Computed values

At the PW91 level, a (100)-oriented beta-MnO2 surface (d_slab = 8.9 Å) (remark: not the ground state) shows a net magnetization of 1.00 μB/atom.
At the AM05 level, LiAlH4 (space group P-43m) shows a computed band-gap energy of 3.77 eV.